Relaxed structures from a DFT study of a Si dangling bond (backed by two Si and one Ge) near the interface of HfO2/SiO2 on Si0.75Ge0.25(001) strained to Si

They can include metastable forms and reference structures, such as a clean host or a free molecule. Learned potentials proposed many of the starting structures, and made any amorphous part.

A reaction's end (FGe22H5Hf33O130Si100), relaxed in r2SCAN:
291
Lattice="10.8885 0 0 0 10.8885 0 1.0626 -0.3853 38.1647" pbc="T T T"
O 2.848 2.778 0.08
O 8.319 8.145 0.126
Si 4.055 3.875 0.217
Si 9.483 9.283 0.195
Si 1.601 1.759 0.329
Si 2.008 7.073 0.294
Si 4.08 9.403 0.273
Si 7.212 6.991 0.4
Si 7.512 1.814 0.487
Si 9.154 3.585 0.481
Ge 2.841 0.071 1.537
Si 0.255 8.156 1.495
Si 8.529 0.066 1.632
Si 5.688 2.792 1.604
Si 3.084 5.522 1.635
Ge 5.6 8.198 1.625
Ge 8.317 5.404 1.729
Ge 0.078 2.772 1.763
Si 4.308 1.392 2.932
Ge 1.571 4.228 2.991
Si 9.822 6.806 2.955
Si 1.533 9.538 2.965
Ge 7.033 9.63 2.963
Si 6.929 4.108 3.13
Si 4.349 6.823 3.105
Si 9.78 1.309 3.171
Ge 2.947 2.755 4.35
Ge 8.418 8.179 4.34
Si 5.63 0.061 4.366
Si 8.361 2.731 4.421
Si 0.218 5.527 4.428
Si 2.927 8.218 4.363
Si 0.275 -0.026 4.464
Si 5.667 5.492 4.508
Si 6.992 1.387 5.747
Si 1.583 6.873 5.749
Si 1.606 1.388 5.796
Si 4.274 4.125 5.777
Si 9.751 4.115 5.771
Si 7.059 6.851 5.816
Si 9.758 9.539 5.767
Si 4.302 9.568 5.76
Ge 8.375 0.024 7.129
Ge 5.631 2.74 7.135
Si 2.986 0.065 7.156
Si 0.228 2.755 7.151
Ge 2.925 5.504 7.154
Si 8.429 5.494 7.162
Ge 0.199 8.169 7.162
Si 5.676 8.217 7.157
Si 9.756 1.393 8.517
Si 1.562 4.127 8.541
Ge 7.018 4.143 8.53
Si 4.337 6.842 8.537
Ge 1.59 9.589 8.531
Si 4.314 1.394 8.576
Si 9.743 6.82 8.59
Si 7.028 9.557 8.554
Si 11.06 0.026 9.9
Si 5.712 0.054 9.923
Ge 8.379 2.725 9.939
Si 2.972 2.818 9.89
Si 5.655 5.493 9.936
Si 11.116 5.472 9.941
Ge 2.984 8.201 9.945
Si 8.382 8.204 9.934
Si 1.579 1.419 11.119
Si 4.334 4.138 11.349
Si 9.72 4.14 11.277
Si 1.586 6.831 11.316
Si 7.008 6.85 11.284
Si 4.395 9.588 11.278
Si 9.719 9.565 11.339
Si 7.022 1.37 11.387
Ge 2.984 0.134 12.502
Ge 11.083 2.685 12.525
Ge 8.354 5.496 12.696
Si 3.003 5.56 12.693
Ge 5.703 8.216 12.739
Si 11.123 8.206 12.67
Si 8.359 -0.001 12.781
Si 5.685 2.758 12.758
Ge 1.589 4.095 13.868
Si 1.672 9.621 13.867
Si 9.799 1.339 14.039
Si 4.311 1.359 14.074
Si 9.776 6.873 14.069
Si 7.002 4.124 14.171
Si 4.26 6.938 14.179
Ge 7.062 9.547 14.337
Si 2.66 2.531 15.224
Si 10.949 5.232 15.22
Si 0.568 0.203 15.286
Si 8.748 2.98 15.3
Si 3.279 8.793 15.35
Si 5.079 10.437 15.389
Si 5.861 5.796 15.452
Si 8.288 7.86 15.613
O 1.589 1.403 15.735
O 9.846 4.12 15.781
O 7.102 6.774 15.873
H 0.833 5.83 16.329
O 8.25 2.182 16.647
O 3.075 3.343 16.567
O 11.199 10.276 16.692
H 5.321 -0.02 16.801
O 2.489 8.688 16.814
O 5.128 5.496 16.88
O 8.926 8.113 17.113
Si 1.295 9.405 17.67
O 6.486 3.571 17.883
Si 7.888 2.793 18.1
Si 2.625 3.409 18.12
Si 5.347 4.673 18.245
O 10.093 5.955 18.151
O 1.099 3.998 18.258
Si 9.819 7.537 18.353
O 11.242 8.3 18.382
O 9.235 3.546 18.615
O 2.751 1.929 18.737
O 3.863 4.248 18.775
Si 10.534 4.533 18.812
O 1.967 10.319 18.821
O 7.468 1.633 19.138
H 6.555 10.092 19.143
O 6.041 5.47 19.462
F 5.2 8.337 19.535
Si 2.124 0.793 19.682
O 9.023 7.777 19.769
O 0.647 1.369 20.073
O 6.786 10.225 20.071
Si 7.649 0.731 20.44
O 10.707 4.752 20.392
O 9.213 0.377 20.573
O 2.978 0.556 21.024
Si 6.35 5.106 21.003
Si 10.487 1.101 21.241
O 7.797 4.476 21.322
Hf 5.798 8.642 21.322
Si 9.113 8 21.378
O 5.221 4.08 21.589
O 6.256 6.574 21.717
O 7.099 1.238 21.828
O 10.236 8.982 21.843
O 3.199 5.71 21.856
Hf 9.711 4.489 22.018
O 10.076 2.445 22.11
O 7.706 8.535 22.07
O 9.249 6.581 22.218
O 4.085 8.174 22.224
O 2.785 3.096 22.333
O 1.478 7.66 22.33
Si 3.836 4.305 22.363
O 11.105 0.289 22.493
Si 2.92 7.108 22.605
O 5.306 10.268 22.676
Hf 3.121 0.979 22.961
O 11.282 4.833 23.329
Hf 11.528 9.211 23.318
Hf 7.518 6.609 23.491
O 2.529 9.922 23.474
Hf 6.516 0.785 23.686
O 4.866 1.928 23.735
O 1.581 1.783 23.955
O 3.812 4.531 24.024
O 6.444 4.963 23.994
Hf 10.417 1.514 24.146
O 8.836 4.839 24.111
O 8.387 1.931 24.173
O 3.262 7.111 24.265
O 5.83 7.547 24.255
Hf 4.42 9.14 24.255
Hf 1.809 3.795 24.363
O 11.419 7.793 24.849
Hf 10.39 6.005 24.925
O 8.676 7.418 24.949
O 10.593 10.559 24.89
O 6.199 10.084 25.02
O 3.7 0.306 25.214
Hf 7.481 3.555 25.166
Hf 5 5.861 25.17
O 10.957 3.052 25.433
O 6.539 1.61 25.686
O 1.328 5.439 25.678
Hf 4.502 2.163 25.877
O 2.685 2.987 26.091
O 5.564 3.957 26.1
Hf 2.125 7.277 26.19
O 3.675 8.74 26.175
O 6.663 6.226 26.506
O 3.729 5.975 26.696
O 8.565 9.732 26.682
O 9.727 5.956 26.787
Hf 8.253 7.549 26.95
Hf 6.781 10.606 26.898
O 1.419 0.738 26.999
O 1.246 9.083 27.037
Hf 10.486 10.378 26.955
O 7.963 3.707 27.063
Hf 2.988 10.435 27.053
O 9.893 1.412 27.186
Hf 0.913 2.681 27.337
O 4.656 0.856 27.511
O 6.451 8.783 27.713
Hf 6.48 4.872 28.064
O 9.939 7.91 28.182
O 7.231 1.088 28.338
O 1.928 6.879 28.258
O 10.351 3.875 28.368
Hf 8.843 2.449 28.532
O 2.203 3.765 28.502
O 4.872 3.634 28.63
Hf 3.354 5.439 28.676
O 7.984 6.134 28.73
Hf 9.915 5.817 28.922
O 5.2 6.352 29.026
O 2.74 9.693 29.021
O 10.584 10.301 29.036
Hf 11.69 8.476 29.14
Hf 5.566 1.836 29.363
O 0.899 1.829 29.507
O 7.272 3.423 29.562
Hf 5.739 8.296 29.55
O 5.379 10.453 29.824
O 3.699 1.472 30.061
O 11.032 6.904 30.28
O 9.248 1.841 30.431
Hf 2.33 2.933 30.373
O 7.36 8.19 30.524
O 2.881 5.074 30.562
Hf 10.87 0.456 30.746
Hf 3.571 10.327 30.676
O 9.509 4.631 30.9
O 4.371 8.435 31.045
O 0.895 9.329 31.046
O 5.824 2.468 31.397
Hf 7.9 3.207 31.553
O 1.919 0.826 31.765
O 1.024 3.65 31.821
Si 10.547 4.47 32.118
Si 7.686 8.377 32.096
O 3.472 3.34 32.245
O 7.047 4.894 32.228
Hf 11.139 7.834 32.299
O 9.855 0.061 32.44
O 2.365 7.175 32.422
O 9.145 7.813 32.365
O 7.436 9.921 32.482
Hf 2.484 5.147 32.63
Si 4.809 2.564 32.675
O 7.78 1.674 32.793
O 11.206 5.779 32.786
O 6.472 7.558 32.903
O 3.182 9.803 32.858
O 4.241 1.08 33.049
Si 8.383 0.215 33.086
O 4.699 5.909 33.105
Hf 4.028 7.918 33.114
Si 2.725 0.443 33.151
O 9.725 3.555 33.218
Si 6.35 5.906 33.243
O 5.427 3.287 34.001
O 11.182 8.696 34.086
O 1.906 0.755 34.471
O 2.413 5.165 34.593
O 8.242 0.038 34.712
O 7.169 5.816 34.654
Si 9.956 3.41 34.877
O 3.393 7.582 34.974
O 11.485 2.861 35.21
O 8.764 2.485 35.422
O 9.62 4.892 35.417
O 9.243 7.451 35.394
O 3.47 2.525 35.481
Si 5.097 2.777 35.53
Si 10.742 8.12 35.519
Si 1.938 1.943 35.585
Si 8.472 6.041 35.61
Si 2.418 6.423 35.605
Si 7.785 1.215 35.718
O 6.172 1.541 35.676
O 11.8 6.956 35.891
O 5.438 3.783 36.772
O 10.806 9.205 36.76
O 1.849 1.262 37.053
O 2.838 5.86 37.075
O 7.864 5.975 37.115
O 8.113 0.755 37.223
H 5.795 9.59 37.231
H 10.72 3.639 37.331
O 4.029 7.918 37.964

A reaction's end (FGe22H5Hf33O130Si100), relaxed in r2SCAN:
291
Lattice="10.8885 0 0 0 10.8885 0 1.0626 -0.3853 38.1647" pbc="T T T"
O 2.834 2.762 0.083
O 8.302 8.133 0.131
Si 4.04 3.859 0.226
Si 9.468 9.267 0.203
Si 1.585 1.745 0.329
Si 1.989 7.053 0.294
Si 4.06 9.385 0.281
Si 7.196 6.977 0.404
Si 7.494 1.799 0.488
Si 9.134 3.568 0.487
Ge 2.817 0.052 1.542
Si 0.235 8.133 1.5
Si 8.505 0.047 1.636
Si 5.668 2.769 1.609
Si 3.06 5.502 1.64
Ge 5.578 8.177 1.631
Ge 8.293 5.385 1.734
Ge 0.057 2.75 1.766
Si 4.284 1.37 2.938
Ge 1.547 4.206 2.997
Si 9.799 6.785 2.962
Si 1.51 9.517 2.97
Ge 7.01 9.61 2.97
Si 6.905 4.086 3.135
Si 4.325 6.802 3.111
Si 9.756 1.289 3.176
Ge 8.392 8.154 4.347
Si 5.603 0.037 4.374
Ge 2.922 2.73 4.356
Si 8.335 2.708 4.428
Si 0.191 5.502 4.434
Si 2.9 8.194 4.37
Si 5.639 5.467 4.514
Si 0.247 10.837 4.47
Si 1.578 1.361 5.802
Si 6.964 1.363 5.755
Si 4.246 4.099 5.785
Si 9.723 4.091 5.779
Si 1.554 6.848 5.757
Si 7.03 6.825 5.822
Si 4.274 9.543 5.767
Si 9.729 9.513 5.774
Ge 8.344 -0.004 7.136
Ge 5.6 2.713 7.147
Si 2.955 0.036 7.165
Si 11.086 2.725 7.157
Ge 2.892 5.473 7.162
Si 8.398 5.467 7.17
Ge 11.056 8.141 7.172
Si 5.645 8.189 7.163
Si 9.726 1.362 8.523
Si 1.53 4.096 8.55
Ge 6.989 4.115 8.543
Si 4.304 6.812 8.541
Ge 1.558 9.56 8.541
Si 4.28 1.364 8.587
Si 9.709 6.791 8.601
Si 6.995 9.528 8.562
Si 5.677 0.021 9.934
Si 11.025 -0.005 9.91
Ge 8.347 2.689 9.948
Si 2.934 2.783 9.903
Si 5.619 5.466 9.945
Si 8.345 8.177 9.946
Si 11.079 5.436 9.951
Ge 2.949 8.164 9.953
Si 1.535 1.389 11.139
Si 9.686 4.1 11.289
Si 1.547 6.794 11.324
Si 6.968 6.826 11.296
Si 4.356 9.553 11.284
Si 6.991 1.332 11.398
Si 4.297 4.106 11.353
Si 9.683 9.538 11.351
Ge 2.937 0.088 12.51
Ge 11.039 2.648 12.559
Si 2.959 5.516 12.701
Ge 8.311 5.457 12.695
Si 11.079 8.168 12.675
Si 8.327 -0.034 12.804
Si 5.65 2.725 12.757
Ge 5.66 8.192 12.757
Ge 1.558 4.052 13.896
Si 1.623 9.576 13.881
Si 4.279 1.319 14.064
Si 9.752 1.307 14.083
Si 9.736 6.822 14.065
Si 6.965 4.086 14.173
Si 4.214 6.893 14.181
Ge 7.039 9.507 14.362
Si 2.637 2.481 15.241
Si 10.912 5.197 15.237
Si 0.532 0.159 15.311
Si 8.696 2.959 15.341
Si 3.232 8.739 15.354
Si 5.036 10.392 15.376
Si 5.813 5.746 15.451
Si 8.253 7.791 15.618
O 1.564 1.353 15.749
O 9.805 4.095 15.805
O 7.046 6.731 15.88
H 0.785 5.818 16.341
O 3.072 3.279 16.584
O 8.166 2.201 16.688
O 11.175 10.229 16.72
O 2.467 8.643 16.835
F 5.253 -0.031 16.907
O 5.077 5.43 16.874
O 8.926 7.995 17.102
H 8.458 10.375 17.432
H 7.743 10.557 17.498
Si 1.267 9.351 17.695
O 6.5 3.615 18.025
Si 2.607 3.355 18.132
Si 7.853 2.74 18.182
O 1.082 3.947 18.244
O 10.059 5.878 18.184
Si 5.307 4.674 18.277
Si 9.796 7.462 18.369
O 11.217 8.234 18.393
O 9.243 3.446 18.676
O 2.697 1.88 18.757
O 3.834 4.203 18.799
Si 10.524 4.46 18.831
O 1.946 10.252 18.854
O 7.39 1.577 19.181
O 5.923 5.601 19.456
Si 2.067 0.744 19.698
O 8.996 7.718 19.787
O 0.57 1.28 20.063
O 6.651 10.094 20.15
Si 7.516 0.568 20.423
O 10.749 4.71 20.402
O 9.117 0.277 20.564
O 2.924 0.553 21.049
Si 6.375 5.199 20.963
Si 10.376 1.035 21.211
O 7.824 4.543 21.222
Si 9.188 7.986 21.381
Hf 5.989 8.813 21.472
O 5.28 4.159 21.595
O 6.373 6.667 21.675
O 10.362 8.948 21.729
O 7.088 1.203 21.837
O 3.244 5.753 21.823
Hf 9.704 4.46 21.992
O 4.141 8.23 22.049
O 10.012 2.414 22.063
O 9.314 6.579 22.242
O 7.849 8.574 22.207
O 2.851 3.133 22.327
O 1.541 7.692 22.308
Si 3.883 4.361 22.351
O 11.011 0.272 22.496
Si 3.005 7.18 22.53
O 5.377 10.28 22.744
Hf 3.145 1.026 22.956
O 11.28 4.808 23.308
Hf 0.679 9.227 23.279
Hf 7.57 6.635 23.493
O 2.568 9.949 23.456
Hf 6.57 0.842 23.714
O 4.898 1.957 23.754
O 1.577 1.805 23.885
O 3.83 4.597 24.009
O 6.46 5.006 23.978
Hf 10.421 1.532 24.117
O 8.848 4.859 24.109
O 8.398 1.98 24.18
O 3.335 7.201 24.206
O 5.869 7.611 24.206
Hf 1.836 3.82 24.33
Hf 4.426 9.185 24.287
O 11.45 7.821 24.816
Hf 10.418 6.026 24.892
O 8.718 7.447 24.948
O 10.622 10.594 24.894
Hf 5.029 5.917 25.144
O 6.208 10.136 25.06
O 3.706 0.331 25.217
Hf 7.492 3.603 25.174
O 10.99 3.065 25.417
O 1.368 5.472 25.625
O 6.571 1.662 25.719
Hf 4.532 2.192 25.888
O 2.705 3.002 26.055
O 5.577 4.005 26.089
Hf 2.143 7.309 26.167
O 3.703 8.764 26.19
O 6.689 6.261 26.484
O 3.747 6.015 26.667
O 8.59 9.76 26.686
O 9.777 5.985 26.767
Hf 6.804 -0.257 26.925
Hf 8.285 7.576 26.944
Hf 10.509 10.411 26.947
O 1.444 0.766 27.007
O 1.266 9.109 27.027
O 7.985 3.748 27.068
Hf 3.007 10.464 27.063
O 9.913 1.444 27.193
Hf 0.926 2.705 27.312
O 4.679 0.874 27.515
O 6.483 8.8 27.719
Hf 6.497 4.904 28.051
O 1.929 6.891 28.229
O 9.96 7.932 28.181
O 7.256 1.119 28.358
O 10.379 3.902 28.361
Hf 8.865 2.485 28.538
O 2.23 3.777 28.476
O 4.893 3.65 28.607
Hf 3.363 5.46 28.649
O 8.01 6.16 28.708
Hf 9.942 5.843 28.909
O 5.209 6.372 29.007
O 2.757 9.708 29.024
O 10.607 10.322 29.032
Hf 0.82 8.5 29.136
Hf 5.586 1.867 29.364
O 0.911 1.854 29.506
Hf 5.752 8.312 29.549
O 7.285 3.457 29.563
O 5.396 10.467 29.818
O 3.716 1.493 30.055
O 11.055 6.925 30.273
O 9.265 1.869 30.433
Hf 2.344 2.955 30.357
O 2.891 5.099 30.537
O 7.368 8.187 30.527
Hf 10.886 0.477 30.742
Hf 3.593 10.347 30.677
O 9.523 4.654 30.893
O 4.387 8.454 31.047
O 0.906 9.348 31.045
O 5.837 2.491 31.397
Hf 7.915 3.23 31.552
O 1.933 0.843 31.758
O 1.04 3.675 31.808
Si 10.561 4.49 32.111
Si 7.695 8.39 32.095
O 3.487 3.366 32.228
O 7.058 4.916 32.227
Hf 11.148 7.855 32.298
O 9.866 0.078 32.433
O 2.376 7.198 32.417
O 9.156 7.829 32.363
O 7.446 9.938 32.465
Hf 2.497 5.17 32.613
Si 4.817 2.587 32.671
O 7.791 1.692 32.786
O 11.218 5.799 32.779
O 6.483 7.577 32.912
O 3.198 9.823 32.858
O 4.247 1.104 33.043
Si 8.392 0.231 33.076
Si 2.734 0.462 33.146
O 4.707 5.928 33.093
Hf 4.037 7.936 33.117
O 9.738 3.571 33.209
Si 6.356 5.924 33.242
O 5.425 3.308 34.004
O 11.182 8.707 34.09
O 1.908 0.766 34.463
O 2.421 5.172 34.576
O 8.245 0.046 34.7
O 7.167 5.823 34.656
Si 9.96 3.418 34.871
O 3.398 7.586 34.974
O 11.488 2.87 35.208
O 8.769 2.489 35.411
O 9.62 4.897 35.414
O 9.241 7.453 35.396
O 3.469 2.529 35.481
Si 5.097 2.783 35.53
Si 10.741 8.121 35.52
Si 1.937 1.949 35.583
Si 8.471 6.044 35.611
Si 2.421 6.423 35.597
Si 7.787 1.221 35.709
O 6.174 1.549 35.663
O 11.802 6.955 35.88
O 5.432 3.776 36.783
O 10.801 9.194 36.77
O 1.841 1.26 37.046
O 2.83 5.848 37.067
O 7.857 5.967 37.114
O 8.108 0.756 37.213
H 5.776 9.574 37.24
H 10.696 3.62 37.335
O 4.009 7.902 37.97

A reaction's end (FGe22H5Hf33O130Si100), relaxed in r2SCAN:
291
Lattice="10.8885 0 0 0 10.8885 0 1.0626 -0.3853 38.1647" pbc="T T T"
O 2.857 2.76 0.087
O 8.329 8.13 0.136
Si 4.062 3.86 0.224
Si 9.49 9.269 0.201
Si 1.607 1.745 0.332
Si 2.016 7.059 0.296
Si 4.091 9.387 0.285
Si 7.219 6.978 0.407
Si 7.518 1.8 0.49
Si 9.161 3.569 0.489
Ge 2.846 0.055 1.545
Si 0.263 8.14 1.502
Si 8.534 0.051 1.638
Si 5.695 2.775 1.612
Si 3.089 5.506 1.64
Ge 5.608 8.18 1.638
Ge 8.322 5.388 1.737
Ge 0.085 2.753 1.771
Si 4.316 1.373 2.941
Ge 1.579 4.209 3
Si 9.83 6.788 2.963
Si 1.541 9.52 2.975
Ge 7.042 9.613 2.974
Si 6.937 4.089 3.14
Si 4.356 6.803 3.114
Si 9.787 1.29 3.18
Si 5.637 0.041 4.377
Ge 2.956 2.736 4.36
Si 8.369 2.711 4.432
Si 0.226 5.507 4.437
Si 2.935 8.197 4.374
Ge 8.427 8.159 4.351
Si 5.674 5.472 4.519
Si 0.282 10.842 4.475
Si 1.615 1.367 5.807
Si 7.001 1.365 5.76
Si 4.283 4.103 5.79
Si 9.761 4.094 5.783
Si 1.592 6.85 5.761
Si 7.068 6.829 5.828
Si 4.312 9.546 5.772
Si 9.766 9.516 5.781
Ge 8.383 0.001 7.144
Ge 5.639 2.717 7.15
Si 2.995 0.042 7.169
Si 0.238 2.732 7.164
Ge 2.933 5.479 7.169
Si 8.439 5.471 7.175
Ge 0.209 8.145 7.176
Si 5.686 8.194 7.171
Si 9.767 1.367 8.531
Ge 7.03 4.117 8.544
Ge 1.599 9.566 8.545
Si 4.324 1.369 8.593
Si 1.573 4.101 8.558
Si 4.346 6.818 8.55
Si 9.755 6.794 8.606
Si 7.037 9.533 8.572
Si 5.721 0.029 9.945
Si 11.069 0 9.917
Si 2.98 2.788 9.911
Si 5.665 5.466 9.948
Ge 8.39 2.698 9.954
Si 11.126 5.444 9.961
Ge 2.994 8.177 9.959
Si 8.395 8.18 9.95
Si 1.586 1.388 11.145
Si 9.733 4.104 11.297
Si 1.596 6.809 11.332
Si 7.021 6.823 11.294
Si 4.401 9.562 11.299
Si 7.039 1.342 11.407
Si 4.347 4.109 11.362
Si 9.73 9.541 11.361
Ge 2.985 0.101 12.532
Ge 11.09 2.648 12.559
Si 3.016 5.535 12.7
Ge 8.364 5.466 12.705
Ge 5.721 8.191 12.749
Si 11.13 8.177 12.694
Si 8.375 -0.028 12.811
Si 5.701 2.731 12.774
Ge 1.601 4.077 13.877
Si 1.678 9.582 13.909
Si 4.329 1.329 14.089
Si 9.81 1.302 14.091
Si 9.777 6.839 14.085
Si 7.022 4.096 14.186
Si 4.287 6.903 14.182
Ge 7.072 9.515 14.359
Si 2.685 2.519 15.225
Si 10.961 5.206 15.238
Si 0.6 0.176 15.341
Si 8.756 2.958 15.338
Si 3.311 8.747 15.359
Si 5.093 10.411 15.414
Si 5.877 5.76 15.467
Si 8.294 7.825 15.637
O 1.612 1.395 15.731
O 9.864 4.093 15.807
O 7.105 6.745 15.927
H 0.851 5.811 16.34
O 3.08 3.317 16.582
O 8.235 2.18 16.679
H 5.328 -0.053 16.825
O 2.534 8.601 16.842
O 11.319 10.304 16.803
O 5.107 5.428 16.869
O 8.98 8.094 17.112
Si 1.367 9.334 17.712
O 6.508 3.575 17.974
Si 2.614 3.359 18.128
Si 7.89 2.747 18.158
O 10.106 5.935 18.16
O 1.098 3.962 18.278
Si 5.33 4.645 18.26
Si 9.836 7.517 18.375
O 11.274 8.277 18.431
O 9.248 3.51 18.65
O 2.696 1.855 18.713
O 3.859 4.176 18.798
Si 10.534 4.512 18.831
O 2.196 10.153 18.906
O 7.467 1.575 19.155
O 5.955 5.555 19.44
H 3.516 9.349 19.386
F 4.33 8.835 19.59
Si 2.138 0.731 19.709
O 9.026 7.756 19.779
O 0.603 1.154 20.015
O 6.689 10.138 20.117
Si 7.549 0.587 20.42
O 10.719 4.762 20.403
O 9.143 0.277 20.585
O 2.996 0.558 21.047
Si 6.331 5.176 20.973
Si 10.418 1.02 21.204
O 7.783 4.536 21.261
Hf 5.852 8.817 21.312
Si 9.116 8.001 21.386
O 5.227 4.131 21.577
O 6.261 6.647 21.669
O 7.09 1.242 21.814
O 3.206 5.745 21.843
O 10.259 8.969 21.826
O 10.059 2.418 22.023
Hf 9.678 4.467 21.997
O 7.72 8.545 22.116
O 9.255 6.583 22.226
O 4.118 8.215 22.222
O 2.798 3.121 22.321
O 1.51 7.7 22.306
Si 3.841 4.339 22.352
O 11.075 0.285 22.49
Si 2.953 7.151 22.587
O 5.365 10.263 22.683
Hf 3.118 1.015 22.993
O 11.255 4.817 23.311
Hf 0.649 9.226 23.307
Hf 7.502 6.635 23.465
O 2.538 9.949 23.466
Hf 6.547 0.83 23.671
O 4.873 1.944 23.733
O 1.564 1.813 23.927
O 3.805 4.562 24.013
O 6.431 4.988 23.979
Hf 10.41 1.534 24.111
O 8.821 4.848 24.093
O 8.389 1.976 24.153
O 3.268 7.14 24.254
O 5.834 7.568 24.273
Hf 4.429 9.148 24.251
Hf 1.804 3.826 24.351
O 11.413 7.812 24.829
Hf 10.373 6.022 24.894
O 8.667 7.429 24.934
O 10.591 10.595 24.887
O 6.19 10.124 25.02
O 3.682 0.342 25.204
Hf 7.475 3.59 25.168
Hf 4.998 5.882 25.167
O 10.956 3.059 25.424
O 1.32 5.462 25.647
O 6.553 1.647 25.686
Hf 4.51 2.182 25.88
O 2.686 3.002 26.072
O 5.559 3.984 26.096
Hf 2.116 7.296 26.175
O 3.671 8.761 26.165
O 6.662 6.238 26.507
O 3.716 5.995 26.686
O 8.566 9.747 26.672
O 9.728 5.973 26.765
Hf 6.782 -0.263 26.893
Hf 8.252 7.562 26.935
Hf 10.484 10.4 26.947
O 1.42 0.755 27
O 1.242 9.101 27.026
Hf 2.987 10.453 27.046
O 7.96 3.729 27.066
O 9.893 1.43 27.195
Hf 0.908 2.696 27.321
O 4.662 0.864 27.502
O 6.452 8.802 27.707
Hf 6.479 4.888 28.067
O 1.912 6.888 28.244
O 9.939 7.921 28.172
O 7.232 1.106 28.338
O 10.354 3.893 28.361
Hf 8.843 2.471 28.533
O 2.205 3.775 28.489
O 4.872 3.642 28.624
Hf 3.346 5.455 28.665
O 7.988 6.148 28.725
Hf 9.918 5.836 28.909
O 5.193 6.368 29.018
O 2.741 9.702 29.012
O 10.583 10.313 29.032
Hf 11.687 8.492 29.132
Hf 5.568 1.848 29.364
O 0.897 1.845 29.508
Hf 5.737 8.312 29.544
O 7.269 3.439 29.567
O 5.376 10.465 29.822
O 3.698 1.482 30.055
O 11.028 6.921 30.274
O 9.247 1.853 30.431
Hf 2.331 2.947 30.363
O 7.356 8.199 30.523
O 2.874 5.09 30.552
Hf 10.87 0.469 30.741
Hf 3.566 10.337 30.671
O 9.512 4.639 30.899
O 4.37 8.447 31.042
O 0.901 9.341 31.04
O 5.827 2.473 31.399
Hf 7.903 3.217 31.554
O 1.921 0.835 31.763
O 1.03 3.661 31.819
Si 10.551 4.479 32.117
Si 7.685 8.388 32.093
O 3.48 3.356 32.234
O 7.049 4.904 32.232
Hf 11.139 7.846 32.294
O 9.858 0.069 32.436
O 2.367 7.187 32.42
O 9.146 7.826 32.361
O 7.436 9.933 32.477
Hf 2.487 5.159 32.623
Si 4.81 2.575 32.674
O 7.786 1.686 32.796
O 11.208 5.791 32.781
O 6.474 7.569 32.906
O 3.184 9.814 32.857
Si 8.386 0.224 33.084
Si 2.725 0.453 33.149
O 4.238 1.094 33.051
O 4.701 5.92 33.102
Hf 4.029 7.929 33.111
O 9.734 3.563 33.22
Si 6.352 5.917 33.245
O 5.426 3.296 34.004
O 11.181 8.698 34.088
O 1.907 0.762 34.471
O 2.416 5.169 34.587
O 8.248 0.042 34.709
O 7.168 5.824 34.658
Si 9.961 3.414 34.879
O 3.396 7.587 34.974
O 11.489 2.865 35.218
O 8.771 2.486 35.425
O 9.621 4.894 35.421
O 9.244 7.452 35.4
O 3.473 2.527 35.488
Si 5.101 2.778 35.532
Si 10.744 8.119 35.52
Si 1.941 1.945 35.589
Si 8.473 6.043 35.614
Si 2.422 6.425 35.602
Si 7.791 1.217 35.718
O 6.178 1.544 35.673
O 11.804 6.955 35.89
O 5.443 3.776 36.78
O 10.81 9.198 36.767
O 1.855 1.257 37.055
O 2.842 5.856 37.072
O 7.866 5.971 37.12
O 8.118 0.753 37.223
H 5.811 9.574 37.246
H 10.727 3.626 37.341
O 4.042 7.902 37.972
